First-principles data

Pt3Sc4GeO14 (R-3m)
functional: r2SCAN
shear modulus: 122 GPa
Young's modulus E: 309 GPa